Calculated properties

| formula | space group | case | functional | principal ¹³C hyperfine value (smallest in size) [MHz] | principal ¹³C hyperfine value (middle in size) [MHz] | principal ¹³C hyperfine value (largest in size) [MHz] | core-polarization part of the isotropic ¹³C hyperfine coupling [MHz] |
|---|---|---|---|---|---|---|---|
| 4H-SiC | P63mc | Al on Si's site next to interstitial O, 4H polytype, charge 0, spin 1/2, on the quasi-cubic site of Si, about Cs symmetry, nucleus: C with 1 O at 1.37 Å, 2 Si at 1.82 Å and 1 Al at 2.36 Å, with the most spin | HSE | 9.95 | 13.4 | 212 | -76.4 |
| cubic diamond (C) | - | O_C, charge -1, spin 1/2, about Cs symmetry, nucleus: C with 4 C at 1.49 to 1.55 Å, 1.49 Å from the atom with the most spin | HSE | -18.2 | -20.6 | -21.7 | 2.59 |
| c-Si | - | C_Si-C_i, charge -1, spin 1/2, about C2v symmetry, nucleus: C with 1 C at 1.44 Å and 2 Si at 1.85 Å, part of the defect, 1.44 Å from the atom with the most spin | HSE | -17.1 | -22.5 | -24.5 | -1.33 |
| α-quartz SiO2 | P3221 | C on O's site next to Ga on Si's site, charge 0, spin 1/2, about C1 symmetry, nucleus: C with 1 O at 1.38 Å, 1 Si at 1.83 Å and 1 Ga at 1.89 Å, part of the defect and with the most spin | HSE | 21.0 | 26.8 | 239 | -83.6 |
| beta-Si3N4 | - | C_N-C_Si, charge 0, spin 1/2, on the N site with 3 Si at a mean 1.73 Å, about Cs symmetry, nucleus: C with 3 N at 1.53 to 1.54 Å and 1 C at 1.55 Å, part of the defect, 1.55 Å from the atom with the most spin | HSE | -31.3 | -32.6 | -33.2 | 3.52 |